Simulation summary

1. TiI4 adsorbed on Al-terminated Al3Ti(110): rev-vdW-DF2 shortest bond from adsorbate Ti to surface Ti 2.85 Å, shortest bond from adsorbate Ti to surface Al 3.04 Å, shortest bond from adsorbate I to surface Al 2.73 Å, Ti-I bond length within the adsorbate 2.87 Å
2. TiCl3 adsorbed on Al-terminated γ-TiAl(110): rev-vdW-DF2 shortest bond from adsorbate Ti to surface Ti 2.67 Å, shortest bond from adsorbate Ti to surface Al 2.84 Å, shortest bond from adsorbate Cl to surface Al 2.37 Å, longest Ti-Cl bond length within the adsorbate 2.43 Å